DFT results

1. InCrO2 (R-3m), (11-20) surface plane, slab thickness = 7.5 Å: PBEsol+DMFT calculated band gap E_g 0.00 eV
2. Ti6CrMn5 (Cmmm): r2SCAN (remark: doubtful) calculated band gap E_g 0.00 eV
3. LuScNi2Ga4 (Amm2): MVS calculated band gap E_g 0.00 eV
4. AgIn8 (I4/mmm), (101) surface, 8.2 Å film: HSE03 calculated band gap E_g 0.00 eV